According to r2SCAN, tetragonal Ru4SiV2Zn (No. 123) (1/1 SL) has a volume per atom of 13.0 A^3/atom.